Computed values

Q: What does PET-OMat-S (machine-learned potential) give for W2IrCo (space group #123)?
A: The formation energy per atom is -0.11 eV per atom.

Task: estimate the GGA-PBEsol result for Mo2SiGe3 (space group #38).
Answer: bulk modulus 189 GPa

Q: What does PET-OMAD-S (machine-learned potential) give for NaCuZrS3 (space group #63)?
A: The volume per atom is 18.9 Å^3/atom.

Q: What does GGA-PBEsol give for Ag2InGaO4 (space group P2/m) (1 + 1 superlattice)?
A: The formation energy per atom is -1.19 eV per atom.

Task: estimate the r2SCAN meta-GGA result for MgZn3Hg2TeSSe4 (space group #8) (superlattice with 2/2 periodicity).
Answer: conduction-band effective mass 0.10 m₀

Task: estimate the HSE06+D3 result for InSH (space group #6).
Answer: volume per atom 22.6 Å^3/atom

Q: What does HSE06 hybrid DFT give for Fe3Pd4Ni (space group #139) (remark: doubtful: the cells may be in different spin or electronic states, so their differences needn't come from the stated change)?
A: The total magnetic moment per atom is 1.51 μB per atom.

Q: What does rev-vdW-DF2 give for a nanosheet of PbAt2 (bilayer, one layer rotated by 180°, At directly above At)?
A: The binding energy per unit area between the two layers is 0.123 J/m^2.